{"formula": "C9H8N2S", "sg": "P43", "xc": "DFT-HSE06", "calculated direct band gap [eV]": 3.58, "calculated electronic band gap E_g with SOC included [eV]": 3.56}
{"formula": "CoFe4O8Zn", "sg": "F-43m", "xc": "DFT-HSE06", "calculated direct band gap [eV]": 2.63}
{"formula": "C18H15ClO4", "sg": "P21", "xc": "DFT-HSE06", "calculated direct band gap [eV]": 3.80, "calculated electronic band gap E_g with SOC included [eV]": 3.80}
{"formula": "In2O6SnZn", "sg": "R3", "xc": "DFT-HSE06", "calculated direct band gap [eV]": 3.01, "calculated electronic band gap E_g with SOC included [eV]": 2.97, "calculated SOC-corrected minimum direct gap [eV]": 3.00}
{"formula": "RbSbTeO6", "sg": "P312", "xc": "DFT-HSE06", "calculated direct band gap [eV]": 4.73, "calculated electronic band gap E_g with SOC included [eV]": 4.58, "calculated SOC-corrected minimum direct gap [eV]": 4.73}
{"formula": "AlScSr2Te5", "sg": "Cmc21", "xc": "r2SCAN+rVV10", "calculated direct band gap [eV]": 1.34, "calculated electronic band gap E_g with SOC included [eV]": 1.01}
{"formula": "F4V", "sg": "Cmmm", "xc": "DFT-HSE06", "calculated direct band gap [eV]": 4.10}
{"formula": "Ca3PbTe4", "sg": "Pmmm", "xc": "DFT-HSE06", "calculated direct band gap [eV]": 2.14, "calculated electronic band gap E_g with SOC included [eV]": 1.72, "calculated SOC-corrected minimum direct gap [eV]": 1.72}
{"formula": "CuLa2O6Ti", "sg": "P21/c", "xc": "DFT-r2SCAN", "calculated direct band gap [eV]": 0.86}
{"formula": "CsI3Yb", "sg": "Pnma", "xc": "DFT-HSE06", "calculated direct band gap [eV]": 3.51, "calculated electronic band gap E_g with SOC included [eV]": 2.91, "calculated SOC-corrected minimum direct gap [eV]": 2.91}
{"formula": "LiAlMo2O8", "sg": "P-1", "xc": "GW (G0W0 from r2SCAN)", "calculated direct band gap [eV]": 6.29, "quasiparticle renormalization factor Z at the VBM": 0.76, "QP weight at the CBM": 0.79, "calculated electronic band gap E_g with SOC included [eV]": 6.26, "calculated SOC-corrected minimum direct gap [eV]": 6.29}
{"formula": "AsInRb", "sg": "C2/m", "xc": "DFT-HSE06", "calculated direct band gap [eV]": 1.20, "calculated electronic band gap E_g with SOC included [eV]": 0.90}